Calculated properties

wüstite (iron(II) oxide), (111) plane strained biaxially by +0.8% / DFT (LDA) / net moment 2.00 μB per atom
cubic YFeTe₃ (No. 221) / DFT-PBE (remark: doubtful) / net moment 0.53 μB per atom
Mn8Ni6P7 (P-6) / DFT-PBE / net moment 0.87 μB per atom
monoclinic lithium nickel oxide (No. 12), pressurized to 10 GPa / LAK / net moment 0.25 μB per atom
cubic VZr (No. 221) / DFT-PBEsol / net moment 0.00 μB per atom
RbK3Mn2F12 (P-4m2) / PBE+U / net moment 0.33 μB per atom
tetragonal Bi₂Mn₂O₃Se₂ (No. 139), +2% [100] uniaxial strain / DFT (LDA) (remark: not the ground state) / net moment 0.93 μB per atom
spinel iron chromium sulfide / DFT-PBEsol / net moment 0.29 μB per atom [experiment: saturation moment per atom = 0.214 μB (spinel)]
trigonal RuCo (No. 156) / DFT (r2SCAN) / net moment 0.83 μB per atom
hexagonal TiCd₂ (No. 194) / LAK / net moment 0.52 μB per atom
FeTe (Fm-3m) / DFT (LDA) (remark: not the ground state) / net moment 1.21 μB per atom
MoReS3Se (P3m1) / DFT (LDA) / net moment 0.06 μB per atom
tetragonal Lu₂ScNi₂ (No. 127) / DFT-PBE / net moment 0.00 μB per atom
VCrCl₆, nanosheet / DFT-PBEsol / net moment 0.62 μB per atom
Heusler FeCo₂In / DFT (r2SCAN) / net moment 1.37 μB per atom
monoclinic CoNi₂Cu (No. 12), +2% (001) biaxial strain, out-of-plane dimension fixed / DFT (LDA) / net moment 0.68 μB per atom